Task: estimate the HSE result for Sr on Al's site in wurtzite AlN [P63mc] (charge +2, spin 3/2, about Cs symmetry, nucleus: N with 3 Al at 1.90 to 1.94 Å and 1 Sr at 2.30 Å, with the most spin, mean of 3 alike) (remark: the ground state is unsure).
Answer: smallest-magnitude principal value of the ¹⁴N hyperfine tensor -3.76 MHz, ¹⁴N HFC principal value Aii (second largest in magnitude) -3.88 MHz, A(¹⁴N) principal value (largest in magnitude) 31.8 MHz and core contribution to A_iso(¹⁴N) -11.9 MHz

Q: What does r²SCAN give for the La-Cu pair (La_Al–Cu_i) in alpha-Al2O3 [#167] (in its lowest form at each charge) (remark: not checked against measurements)?
A: The Ω_rel for q = +1 with EF at the valence-band maximum is 29.0 Å³, the relaxation volume in charge state +1 with the Fermi level at the conduction band minimum is 37.0 Å³, the strain derivative of the defect formation energy, dE_f/dε, for biaxial tension in the (001) plane, q = +1, EF at the VBM is -725 meV/% and the strain coefficient of the formation energy for uniaxial stress along [100], tension positive, charge state q = +1, EF = VBM is -256 meV/%.

Q: What does harmonic transition-state theory on rev-vdW-DF2 give for the dissociation HCOOH* → CHOH* + O* on the Mo(110) surface precovered with 1.1 toluene molecules per nm² (1.75 nm² cell) (remark: this method missed its lab check on clean surfaces' barriers; any barrier to entering the layer is left out)?
A: The common logarithm of the reaction probability per surface collision from the gas phase at 300 °C, layer blocking not included is 0.0.

Task: estimate the HSE06 (relaxed in HSE06) result for O interstitial in amorphous In-Ga-Zn-O (In:Ga:Zn = 1:1:2) (at a site where it rests at charge 0 as a peroxide ion, with O bonded to In at 2.17 Å, Zn at 2.25 Å, In at 2.31 Å, and O bonded to Zn at 1.95 Å, In at 2.12 Å) (remark: a learned potential made the glass; not checked against measurements, and a related check on crystals missed; one site in one model).
Answer: effective two-electron correlation energy (U_eff) -0.30 eV